Simulation summary

With rev-vdW-DF2, we obtain for orthorhombic ordered W0.25Mo0.75Te2 (Imm2) (+2% biaxial strain in (010), no Poisson relaxation) a hole mass (harmonic mean over directions) of 1.308 m_e, an energy relative to the unstrained cell of 9.257 meV/atom and a mean in-plane stress, positive in tension of 2.897 GPa.

With r2SCAN, we obtain for LaScAl2O6 (R32) a hole mass (harmonic mean over directions) of 1.019 m_e.

Calculations on Pb2TiSnO6 (I4mm) (+1.6% biaxial strain in the (001) plane) with PBEsol yield a hole mass (harmonic mean over directions) of 0.667 m_e, an energy relative to the unstrained cell of 4.987 meV/atom and a mean in-plane stress, positive in tension of 4.028 GPa.

Calculations on rhombohedral lanthanum yttrium aluminum oxide LaYAl2O6 (R32) with revPBE (remark: doubtful) yield a hole mass (harmonic mean over directions) of 1.017 m_e.